rhombohedral RbK₂ScBr₆ [No. 146] | r2SCAN meta-GGA | average volume per atom 38 A^3/atom
rhombohedral NaAgYInI₆ [No. 146], (0001) plane strained biaxially by +1% | GGA-PBEsol | average volume per atom 38 A^3/atom